Calculations on Cs2O [R-3m] with vdW-DF3-opt2 yield a volume of 33 Å³/atom.
Calculations on B7Hf2Ir6 [P-3] with PBE yield a net magnetic moment μ of 0.0 μ_B/atom.